Computed values

According to PBE, As2S6TiTl2 (P-3, No. 147) has a calculated smallest valence-to-conduction band gap at the same k-point of 1.065 eV.
At the HSE06 level, the (11-20) face of Cd2STe (P3m1, No. 156) (8.6 Å thick layer) shows a calculated smallest valence-to-conduction band gap at the same k-point of 2.474 eV.
At the HSE06@PBE level, the (110) face of BaCl2F2Sr (Imma, No. 74) (8.6 Å thick layer) shows a calculated smallest valence-to-conduction band gap at the same k-point of 6.392 eV.
At the HSE06 level, an ultrathin sheet of BiSbTe3 (P2/m, No. 10) (2L) shows a calculated smallest valence-to-conduction band gap at the same k-point of 0.748 eV.